Computed values

Formula	Space group	Case	Functional	Remark	Result
RuTi	Pm$\bar{3}$m	niobium-on-titanium substitution, rich limits from the elemental reference phases or the onset of spontaneous vacancy formation, neglecting secondary compound phases	optB86b-vdW on r2SCAN geometries	not checked against measurements	heat of solution of bulk niobium at the Ru-rich limit -0.53 eV; heat of solution of bulk niobium at the Ti-rich limit 1.00 eV
Al$_2$Cu	I4/mcm	potassium-on-aluminum substitution	optB86b-vdW on r2SCAN geometries	not checked against measurements	defect formation energy of dissolved K, chemical potentials fixed by bulk K and bulk Al 2.30 eV
Al$_2$Pt	Fm$\bar{3}$m	palladium-on-platinum substitution, rich limits from the elemental reference phases or the onset of spontaneous vacancy formation, neglecting secondary compound phases	PBEsol on r2SCAN geometries	not checked against measurements	heat of solution of bulk palladium at the Pt-rich limit 0.77 eV; heat of solution of bulk palladium at the Al-rich limit -1.83 eV
NbSi$_2$	P6$_2$22	scandium-on-silicon substitution	DFT (r2SCAN)	not checked against measurements	defect formation energy of dissolved Sc, chemical potentials fixed by bulk Sc and bulk Si 1.25 eV
interstitial Be in amorphous Ta$_{50}$Si$_{20}$N$_{30}$	-	initially placed in the largest voids and relaxed, averaged over sites	DFT (r2SCAN)	not checked against measurements; a learned potential made the glass	formation energy in the Be-rich limit (bulk Be reference) 0.17 eV
HfN	Fm$\bar{3}$m	chromium in an interstitial position	RPBE on r2SCAN geometries	not checked against measurements	Cr defect formation energy (reference: elemental bulk Cr) 7.88 eV
TaC	Fm-3m	Pd on Ta's site	DFT (r2SCAN)	not checked against measurements	defect formation energy of dissolved Pd, chemical potentials fixed by bulk Pd and bulk Ta 4.68 eV
AlNTi$_2$	P6$_3$/mmc	tin-on-aluminum substitution	PBEsol on r2SCAN geometries	not checked against measurements	defect formation energy of dissolved Sn, chemical potentials fixed by bulk Sn and bulk Al -0.06 eV
B$_2$Ta	P6/mmm	silicon-on-tantalum substitution	optB86b-vdW on r2SCAN geometries	not checked against measurements	defect formation energy of dissolved Si, chemical potentials fixed by bulk Si and bulk Ta 4.22 eV
IrSi	Pnma	tin-on-silicon substitution, rich limits from the elemental reference phases or the onset of spontaneous vacancy formation, neglecting secondary compound phases	DFT (r2SCAN)	not checked against measurements	heat of solution of bulk tin at the Ir-rich limit -0.09 eV; heat of solution of bulk tin at the Si-rich limit 1.37 eV
TiC	Fm-3m	interstitial P, most stable site, P takes a site of C and pushes that atom out, P next to 1 C and 6 Ti, host C displaced off the lattice sites, P taken from PH3 with release of H2	PBEsol on rescaled r2SCAN geometries	not checked against measurements; the lowest interstitial has a host atom off its site, which may take a high barrier to reach; in the undisturbed crystal it would dissolve less, bind to vacancies more strongly and perhaps move faster	E$_{sol}$ (no ZPE) 3.72 eV; impurity solution energy after r2SCAN zero-point correction 3.56 eV
TiSi2	Cmcm	Sb on Ti's site, rich limits set by the pure elements or spontaneous vacancies, ignoring other compounds	PBEsol on r2SCAN geometries	not checked against measurements	heat of solution of bulk antimony at the Ti-rich limit 6.34 eV; heat of solution of bulk antimony at the Si-rich limit 4.33 eV
Al$_3$Nb	I4/mmm	magnesium-on-aluminum substitution, lowest-energy inequivalent site, rich limits bounded by the elemental phases or spontaneous vacancy formation, competing compounds not considered	optB86b-vdW on r2SCAN geometries	not checked against measurements	heat of solution of bulk magnesium at the Nb-rich limit 0.26 eV; heat of solution of bulk magnesium at the Al-rich limit 0.81 eV
CNTi$_2$	I4$_1$/amd	antimony in an interstitial position, atomically ordered alloy	RPBE on r2SCAN geometries	not checked against measurements; it pushes an atom of N off its site	Sb defect formation energy (reference: elemental bulk Sb) 11.39 eV
Nb4N3	I4/mmm	F trapped at a vacancy of N, the lowest of the inequivalent N sites, F next to 6 Nb, including the vacancy's formation, F taken from HF with release of H2, removed N referred to the pure element	RPBE on rescaled r2SCAN geometries	not checked against measurements	E$_{sol}$ (no ZPE) 2.95 eV; impurity solution energy after r2SCAN zero-point correction 2.89 eV
interstitial Y in amorphous Ni$_{50}$Zr$_{50}$	-	initially placed in the largest voids and relaxed, averaged over sites	RPBE on r2SCAN geometries	not checked against measurements; a learned potential made the glass	formation energy in the Y-rich limit (bulk Y reference) 0.72 eV; transition-state solution energy for the easiest hop, relative to bulk yttrium 2.04 eV
NNb$_2$	P$\bar{3}$1m	palladium-on-niobium substitution, rich limits from the elemental reference phases or the onset of spontaneous vacancy formation, neglecting secondary compound phases	PBEsol on r2SCAN geometries	not checked against measurements	heat of solution of bulk palladium at the Nb-rich limit 2.40 eV; heat of solution of bulk palladium at the N-rich limit 0.79 eV
Mo3Si	Pm-3n	K on Si's site, rich limits set by the pure elements or spontaneous vacancies, ignoring other compounds	PBEsol on r2SCAN geometries	not checked against measurements	heat of solution of bulk potassium at the Mo-rich limit 7.44 eV; heat of solution of bulk potassium at the Si-rich limit 8.92 eV
Al$_3$Ru$_2$	I4/mmm	gallium-on-aluminum substitution, lowest-energy inequivalent site	DFT (r2SCAN)	not checked against measurements	defect formation energy of dissolved Ga, chemical potentials fixed by bulk Ga and bulk Al 0.62 eV
B$_2$Hf	P6/mmm	tin-on-boron substitution, rich limits from the elemental reference phases or the onset of spontaneous vacancy formation, neglecting secondary compound phases	RPBE on r2SCAN geometries	not checked against measurements; may not be converged with the cell's size	heat of solution of bulk tin at the Hf-rich limit 6.48 eV; heat of solution of bulk tin at the B-rich limit 7.95 eV
Ni$_3$Si	Pm$\bar{3}$m	molybdenum in an interstitial position	PBEsol on r2SCAN geometries	not checked against measurements; it pushes an atom of Ni off its site	Mo defect formation energy (reference: elemental bulk Mo) 4.89 eV
NNb	P$\bar{6}$m2	tin-on-nitrogen substitution	optB86b-vdW on r2SCAN geometries	not checked against measurements	Sn impurity formation energy, referenced to bulk Sn and N$_2$ 11.12 eV
AlRh	Pm$\bar{3}$m	I bound to the Al vacancy, 8 Rh and 6 Al around I, counting Al vacancy formation relative to pure Al, I supplied by HI with loss of H$_2$	r2SCAN+rVV10 on rescaled r2SCAN geometries	not checked against measurements	E$_{sol}$ (no ZPE) 7.03 eV; impurity solution energy after r2SCAN zero-point correction 7.05 eV
Mo3Al	Pm-3n	Ru on Al's site	DFT (r2SCAN)	not checked against measurements	defect formation energy of dissolved Ru, chemical potentials fixed by bulk Ru and bulk Al 1.74 eV